gallium-doped ZrO2, monoclinic P21/c polymorph, 6.25% cation-site substitution, 1.56% of O sites vacant as compensation, in-plane lattice fixed to the polar phase's (001) plane at -3% biaxial strain, most stable orientation of this phase, one Zr30Ga2O63 special quasirandom structure by r²SCAN+rVV10 → mean Born dynamical charge of Ga 3.51 e, mean Born dynamical charge of Zr 5.28 e, mean Born dynamical charge of O -2.63 e
wz-GaN:Mg,Zr with 16.7% Mg and 16.7% Zr as percentages of all cation sites, film orientation (0001), -2% biaxial strain, Ga32Mg8Zr8N48 simulation cell, one quasi-random structure by r²SCAN+rVV10 → mean basal-plane Born effective charge of Ga (⊥ c) 2.67 e, mean transverse (Born) effective charge Z*_T of Ga for displacement and polarization along c 2.79 e, mean basal-plane Born effective charge of Mg (⊥ c) 1.88 e, mean transverse (Born) effective charge Z*_T of Mg for displacement and polarization along c 2.02 e, mean basal-plane Born effective charge of Zr (⊥ c) 3.90 e, mean transverse (Born) effective charge Z*_T of Zr for displacement and polarization along c 4.13 e
wurtzite GaN with Be on 16.7% of the cation sites and Sn on 16.7% of the cation sites, stress-free, one quasi-random Ga32Be8Sn8N48 cell by r²SCAN+rVV10 → mean basal-plane Born effective charge of Ga (⊥ c) 2.64 e, mean transverse (Born) effective charge Z*_T of Ga for displacement and polarization along c 2.76 e, mean basal-plane Born effective charge of Be (⊥ c) 1.86 e, mean transverse (Born) effective charge Z*_T of Be for displacement and polarization along c 1.95 e, mean basal-plane Born effective charge of Sn (⊥ c) 3.25 e, mean transverse (Born) effective charge Z*_T of Sn for displacement and polarization along c 3.60 e
Ga/Nb co-substituted Pca2₁ ZrO2 (Ga on 3.12% of cation sites, Nb on 3.12% of cation sites), zero stress, one Zr30GaNbO64 special quasirandom structure (SQS) by r²SCAN+rVV10 → mean Born dynamical charge of Ga 3.69 e, mean Born dynamical charge of Zr 5.38 e, mean Born dynamical charge of Nb 6.30 e, mean Born dynamical charge of O -2.68 e
wz-GaN:Ca,Ta with 16.7% Ca and 8.33% Ta as percentages of all cation sites, zero stress, one Ga36Ca8Ta4N48 special quasirandom structure (SQS) by r²SCAN+rVV10 → mean basal-plane Born effective charge of Ga (⊥ c) 2.72 e, mean transverse (Born) effective charge Z*_T of Ga for displacement and polarization along c 2.80 e, mean basal-plane Born effective charge of Ca (⊥ c) 2.17 e, mean transverse (Born) effective charge Z*_T of Ca for displacement and polarization along c 2.31 e, mean basal-plane Born effective charge of Ta (⊥ c) 3.68 e, mean transverse (Born) effective charge Z*_T of Ta for displacement and polarization along c 4.01 e
tetragonal (P42/nmc) ZrO2 with Ga on 6.25% of the cation sites and Ta on 6.25% of the cation sites, stress-free, one quasi-random Zr28Ga2Ta2O64 cell by r²SCAN+rVV10 (remark: the cell is held, and may deform if free) → mean Born dynamical charge of Ga 3.34 e, mean Born dynamical charge of Zr 5.42 e, mean Born dynamical charge of Ta 6.37 e, mean Born dynamical charge of O -2.67 e
wurtzite-phase Ga0.75Sc0.25N in which 4.17% vacancies on the cation sublattice are compensated by 4.17% vacancies on the nitrogen sublattice, zero stress, one Ga34Sc12N46 special quasirandom structure (SQS) by r²SCAN+rVV10 → mean basal-plane Born effective charge of Ga (⊥ c) 2.64 e, mean transverse (Born) effective charge Z*_T of Ga for displacement and polarization along c 2.73 e, mean basal-plane Born effective charge of Sc (⊥ c) 3.23 e, mean transverse (Born) effective charge Z*_T of Sc for displacement and polarization along c 3.26 e, mean basal-plane Born effective charge of N (⊥ c) -2.80 e, mean transverse (Born) effective charge Z*_T of N for displacement and polarization along c -2.86 e
La-substituted wurtzite GaN (8.33% cation-site substitution), zero stress, one Ga44La4N48 special quasirandom structure (SQS) by r²SCAN+rVV10 → mean basal-plane Born effective charge of Ga (⊥ c) 2.67 e, mean transverse (Born) effective charge Z*_T of Ga for displacement and polarization along c 2.79 e, mean basal-plane Born effective charge of La (⊥ c) 3.90 e, mean transverse (Born) effective charge Z*_T of La for displacement and polarization along c 4.03 e, mean basal-plane Born effective charge of N (⊥ c) -2.77 e, mean transverse (Born) effective charge Z*_T of N for displacement and polarization along c -2.89 e